Crystal  Space group  Method  E − E(P-4m2 order, 44% unlike pairs) [meV/atom]
In3P2As  I-4m2, No. 119  r²SCAN  0.003